Simulation summary

| Formula | Symmetry | System | Method | Remark | Result | experiment |
|---|---|---|---|---|---|---|
| BNbO₄ | #141 | (1 1 0) slab, 4.4 Å thick | PW91 | doubtful: it includes the strain energy of another functional's geometry | surface energy 1.30 J/m2 | - |
| orthorhombic platinum silicide | #62 | (0 0 1) slab, 9.0 Å thick | WC | doubtful: it includes the strain energy of another functional's geometry | surface energy 1.83 J/m2 | - |
| CaGa₂As₂ (calcium gallium arsenide) | #166 | (112̄0) slab, 8.1 Å thick | DFT (r2SCAN) | - | calculated smallest direct gap 0.494 eV | - |
| antifluorite K2O | Fm-3m | (110) surface, 4.5 Å film | hybrid DFT (HSE06) | - | calculated smallest direct gap 1.723 eV | - |
| Pb₄TeS₂Se | #47 | - | DFT (PBEsol) | - | highest zone-centre vibration of the computed cell 194.0 cm⁻¹; shear modulus (Hill average) 28.41 GPa; Young's modulus (Hill average) 71.87 GPa; Poisson's ratio (Hill average) 0.265; longitudinal speed of sound in a polycrystal 3.401 km/s; transverse speed of sound in a polycrystal 1.923 km/s | - |
| zinc germanium nitride (ZnGeN₂) | #160 | (112̄0) slab, 8.1 Å thick | hybrid DFT (HSE06) | - | calculated smallest direct gap 1.292 eV | bulk ZnGeN2 (orthorhombic, Pna21): band gap = 3.3 eV (direct) |
| TaNbO5 | Pmn21 | N substituting for O (next to 2 Ta), 10% N | DFT (LDA) | - | net spin moment of the cell 1 μB; largest spin moment on one atom 0.587 μB | - |
| Ir₂SbAsS₂ | #4 | (0 0 1) slab, 17.7 Å thick | DFT (PBE) | - | electron affinity 4.49 eV | - |
| Bi₂SSe₂ | #166 | two-dimensional (2D) nanosheet, 1 ML | DFT (LDA) | - | electron affinity 5.33 eV | - |
| ordered NbAs₀.₅P₀.₅ | #44 | - | PET-OMat-S (machine-learned potential) | - | lowest optical phonon at the zone centre (negative if imaginary) 154.1 cm⁻¹ | - |
| C54 TiGe2 | Fddd | (001) surface, 8.8 Å film | DFT (PBE) | - | work function 4.08 eV | - |
| InGaAl₂Sb₄ (indium gallium aluminum antimonide) | #8 | (0 1 0) slab, 11.0 Å thick | DFT (PBEsol) | - | ionization potential 4.71 eV | - |